monoclinic barium iodate (space group C2/c) / r2SCAN / me* at 5° from c: 0.50 m0 / effective mass of electrons at an angle of 5° to the normal of the (100) plane: 1.4 m0 / electron effective mass along b: 5.4 m0
tetragonal Rb₂CsI₂Br (space group I4/mmm) / r2SCAN+rVV10 / electron mass m* in the basal (ab) plane: 0.36 m0 / effective electron mass in the c direction: 0.37 m0
hexagonal ordered V₂Ga₀.₅Al₀.₅N (space group P6̄m2) / r2SCAN / average QTAIM atomic volume of V: 10.2 Å^3 / average QTAIM atomic volume of Ga: 17.3 Å^3 / average QTAIM atomic volume of Al: 15.7 Å^3 / average QTAIM atomic volume of N: 9.6 Å^3
monoclinic Pd₂NiK₃O₆ (space group C2/m) / r2SCAN+U / cell volume per atom: 12.8 Å3/atom